Computed values

crystal	system	theory	remark	result
amorphous Si3N4 substrate covered with NH2 at 4.3 per nm² and NH at 4.3 per nm²	etch step (*N)SiF3 + HF(g) + HF(g) → *NH + HF(g) + SiF4(g) (HF breaking the last Si-N back bond, with a second HF as the proton's relay; once the site has reacted with 2 HF), at the Si atom initially coordinated to three F at 1.57, 1.58 and 1.59 Å and one N at 1.68 Å, breaking the 1.68 Å bond, 1.16 nm² supercell	rev-vdW-DF2//r2SCAN+rVV10	r2SCAN+rVV10 missed its lab check on barriers; a barrierless path may exist; a higher saddle may lie on the way; its edge-sharing tetrahedra may be unusually reactive; one patch of a glass that a learned potential made; one site of one small amorphous model; the by-product is still bonded; the reference surface relaxed to a lower form; the saddle covers only a later part of the step; the saddle covers only part of the step; the surface is metastable, as it has a lower form	reverse barrier from the adsorbed products 0.52 eV
Si(100)-(2×1), with one Cl on each dimer atom	etch step F(g) → F (on its neighbour Si), with the surface's Si-Si (the named bond) parted (the first reaction of F• near the Si-Si dimer bond of (*Si)2(*SiCl)SiCl), 1.18 nm² cell	rev-vdW-DF2//r2SCAN+rVV10	r2SCAN+rVV10 missed its lab check on barriers; a barrierless path may exist; a lower path may exist; another bond may react more easily; its electronic state is in doubt; semilocal DFT tends to lower or remove radicals' barriers; the etchant has already bound at the start; the saddle covers only part of the step; the saddle may be that of another motion	reverse activation barrier, Ea,rev 1.00 eV
SiO2(101) surface (α-cristobalite) bearing 4.9 OH/nm² as single silanols	reaction O-Mn(C5H5)* + N2H4 → O-Mn(NHNH2)* + CpH (co-reactant's ligand exchange; following O-H* + MnCp2 → O-Mn(C5H5)* + CpH; the grafted Mn is bonded to one O and one OH of the surface), surface cell area 1.63 nm²	r2SCAN+rVV10	this method missed its lab check on barriers; other bonds change too; the reference surface isn't in its lowest form	reverse barrier from the adsorbed products 0.55 eV; overall activation energy, largest rise from any state to a later one, with desorption included 1.46 eV
pristine α-Al2O3(1-102)	etch step PF3(g) → F (on 1 Al) + PF2 (on 2 Al and 1 O) (PF3 breaking its P-F bond), 1.22 nm² supercell	r2SCAN+rVV10	not checked against measurements; the path starts from an adduct; the saddle covers only a later part of the step; the saddle covers only part of the step	reverse activation barrier 0.21 eV